Simulation summary

formula  symmetry  method  result
PuBiLi2O6  R-3  r2SCAN  effective mass of electrons 2.30 m0
Cu5Pt6W  Cmmm  r2SCAN  mean atoms-in-molecules (AIM) basin volume for W 12.3 Å3; mean atoms-in-molecules (AIM) basin volume for Pt 17.0 Å3; mean atoms-in-molecules (AIM) basin volume for Cu 10.3 Å3
ZnAuBa4  P4/mmm  r2SCAN+rVV10  Fermi-level DOS projected onto Ba 5d orbitals (per eV per Ba atom) 1.00; Fermi-level DOS projected onto Au 5d orbitals (per eV per Au atom) 0.068; Fermi-level DOS projected onto Zn 3d orbitals (per eV per Zn atom) 0.008
Al6Zn3Ca2  P-62m  r2SCAN  reflectance at 450 nm 68 %; reflectance at 550 nm 62 %; reflectance at 633 nm 60 %; reflectance at 650 nm 58 %
Ru3ThSi2  P6/mmm  r2SCAN  minimum ruthenium–silicon bond distance d_min 2.42 Å; minimum thorium–silicon bond distance d_min 3.25 Å
Ti6VGa5  P2/m  r2SCAN  per-atom electron population of the occupied Ga(4p) states 2.5; centre of gravity of the occupied Ga 4p states with respect to the Fermi energy -3.04 eV
Zn8Ag3Sr3  Immm  r2SCAN  bulk modulus B 56 GPa
In3PdCa  Pnma  r2SCAN  formation energy per atom -0.6 eV atom⁻¹
AlWNb6  Amm2  r2SCAN  EFG tensor eigenvalue Vzz for W -8.30 ×10²¹ V/m²; asymmetry parameter of the electric field gradient at W 0.02; EFG tensor eigenvalue Vzz for Al 0.49 ×10²¹ V/m²; asymmetry parameter of the electric field gradient at Al 0.51; absolute value of eQV_zz/h at the aluminum nucleus 1.74 MHz; Al NQR frequency ν_NQR (highest line) 0.499 MHz
1T-germanium diiodide  -  r2SCAN+rVV10  absolute value of eQV_zz/h at the iodine nucleus 17.4 MHz; I NQR frequency ν_NQR (highest line) 5.22 MHz
AuPtZr2  P2_1/m  r2SCAN  per-atom electron population of the occupied Zr(4d) states 3.0; centre of gravity of the occupied Zr 4d states with respect to the Fermi energy -2.67 eV; per-atom electron population of the occupied Pt(5d) states 8.8; centre of gravity of the occupied Pt 5d states with respect to the Fermi energy -4.18 eV; per-atom electron population of the occupied Au(5d) states 9.4; centre of gravity of the occupied Au 5d states with respect to the Fermi energy -5.75 eV
MgZr3Tc2  P4/mmm  r2SCAN  free-carrier plasma frequency 3.89 eV; RMS Fermi velocity 4.24 ×10⁵ m/s; product of resistivity and mean free path 15.2 ×10⁻¹⁶ Ω m²; smallest intraband plasma frequency 3.65 eV; highest plasma frequency ωp in any direction 4.01 eV; figure of merit ρλ along the optimal transport axis 13.9 ×10⁻¹⁶ Ω m²